DFT results

r²SCAN+rVV10 predicts that the reaction Hf* + F* + H2(g) → HfH* + HF(g) at a top Hf atom (originally bonded to 6 F; already out on the surface, 6.3 Å from its lattice site) on fluorinated m-HfO₂(1̄11) with 18.3 F/nm² (for a reconstructed variant of the surface, lateral cell area 1.31 nm²) (remark: not checked against measurements; the surface has many rebuilt forms, and lower ones may exist; the surface is metastable, as it has a lower form) has a reaction energy of the ligand's uptake of 2.26 eV.
DD-r²SCAN gives the Cl_C–P_C center in 4H-silicon carbide [P6₃mc, no. 186] (ground-state configuration in each charge state) (remark: the pair may not be bound; not checked against measurements) a relaxation volume (charge +1, Fermi level at the valence band top) of 25.0 Å³, a relaxation volume (charge +1, Fermi level at the conduction band bottom) of 25.5 Å³, a slope of the formation energy with tensile biaxial strain in the (001) plane (charge +1, Fermi level at the valence band top) of -679 meV/%, a slope of the formation energy with tensile strain under uniaxial stress along [100] (charge +1, Fermi level at the valence band top, minimum over orientations) of -309 meV/% and a slope of the formation energy with tensile strain under uniaxial stress along [100] (charge +1, Fermi level at the valence band top, maximum over orientations) of -243 meV/%.
r²SCAN ΔSCF on r²SCAN+rVV10 geometries gives an O atom (in C6O6W; bonded to C, and to Hf of the surface) of reacted W(CO)6 (turned into C6H2NO6W (with NH2 from the slab, on Hf)) on aminated monoclinic HfO2(001), with 3.8 bridging NH2 and 3.8 bridging OH per nm² (coverage 0.95 per nm²) (remark: its lab check passed, but had no case like this; the surface is metastable, as it has a lower form; other products may be lower) a core-level O 1s binding energy (from the vacuum level of the adsorbate-free surface, calibrated to one measured line) of 537.57 eV, a core-level O 1s binding-energy shift (relative to the substrate's own line) of 2.86 eV, an initial-state part of the O 1s shift (relative to the substrate's own line) of 2.54 eV and a final-state (screening) part of the O 1s shift (relative to the substrate's own line) of 0.32 eV.
r²SCAN+rVV10//rev-vdW-DF2 predicts that the reaction Al(CH3CH(CH2)CH3)* → Al* + CH3CH(CH2)CH3* on Al/Cu-terminated η2-CuAl(001) (axes b < c < a) (remark: this method puts whole depositions too far uphill) has a reaction energy (each species adsorbed separately) of -0.19 eV.
r²SCAN gives an Ir_Ga center in monoclinic gallium oxide (charge 0, on the Ga site with 6 O at 1.94 to 2.07 Å, atom: O with 3 Ga at 1.88 to 2.06 Å and 1 Ir at 2.08 Å, 2.1 Å from the defect) a Bader charge of O (ground state) of -1.21 e and a change in the Bader charge of O (from the perfect crystal) of 0.10 e.
RPBE on r²SCAN geometries predicts that Os diffusing by the vacancy mechanism in zirconium diboride [P6/mmm, no. 191] (substitutional on the Zr site, paired with V_Zr) (remark: not checked against measurements; may not be converged with the cell's size) has a solute-vacancy binding energy (positive if they attract) of 0.83 eV.
RPBE on rescaled rev-vdW-DF2 geometries predicts that a single Ni_Si defect in the first atomic layer of TiSi(210) (Si/Ti termination) (axis convention b < c < a) (remark: the same calculation in rev-vdW-DF2 missed its lab check on pure metals) has a substitution energy (Ni taken from ferromagnetic solid Ni, Si returned to solid Si) of 1.65 eV and a segregation energy (from the like site 5.0 Å deep, negative if this site is favored) of 0.87 eV.
r²SCAN predicts that Ti₂AlC [P6₃/mmc, no. 194] (Mn+1AXn (MAX) phase, pulled along [101̄0], remaining stress components fully relaxed) has a lowest phonon frequency (over a small supercell's wavevectors without the translations, negative if imaginary, at 10% tensile strain) of 2.77 THz and a lowest phonon frequency (over a small supercell's wavevectors without the translations, negative if imaginary, at 12.5% tensile strain) of 2.16 THz.
r²SCAN+rVV10 gives TSA adsorbed on bare AlN(101̄0) (associative (non-dissociative) adsorption at 1.08 nm⁻²) (remark: not checked against measurements; at best metastable, as a reacted form is lower in r2SCAN+rVV10) an adsorption energy (negative if bound) of -1.28 eV.
r²SCAN+rVV10 on rescaled r²SCAN geometries gives C at a vacancy trap on the Si sublattice of titanium disilicide [Cmcm, no. 63] (lowest-energy Si site, 2 Si + 2 Ti neighbours of C, energy includes creating the Si vacancy, C referenced to diamond, removed Si to its pure element) (remark: not checked against measurements) a solution energy (without zero-point energy) of 2.02 eV.
ωB97M-V//r²SCAN+rVV10 gives the reaction Ga(CH3)3(g) → Ga(CH3)2* + CH3* (dissociative adsorption; Ga(CH3)2 goes to the Bi atom and CH3 to the Ga atom) at two bonded surface atoms (bare Ga and bare Bi) on bare GaAs(110) surface (in-plane supercell area 1.35 nm²) (remark: r2SCAN+rVV10 missed its lab check on barriers; a barrierless path may exist) an activation barrier (largest rise from a minimum to a saddle) of 0.23 eV, a transition-state energy (relative to the separated reactants) of -0.41 eV, a reverse barrier of 0.65 eV and an overall barrier (largest rise from any state to a later one) of 0.23 eV.
TASK on r²SCAN geometries predicts that GaAlAs2 (P-4m2) with Mg on 3.12% of the Ga sites (3.4×10²⁰ cm⁻³) (ordered alloy, periodic array of neutral dopants, at the undoped r2SCAN lattice, no spin-orbit coupling) (remark: not checked against measurements) has a computed band gap of the undoped host of 1.992 eV.